DFT results

Calculations on a single Cl adatom on W(211) with GGA-PBEsol yield a shortest distance to an W atom at the transition state of the lowest-barrier hop of 2.28 Å, an adatom z coordinate at the saddle point of the easiest hop, with the clean surface's topmost atom at z = 0 of 2.41 Å, an atoms-in-molecules (AIM) charge at the saddle point of the minimum-barrier hop of -0.54 e and an abs(ms) of the adatom from Hirshfeld partitioning, saddle point of the lowest-barrier hop of 0.00 Bohr magnetons.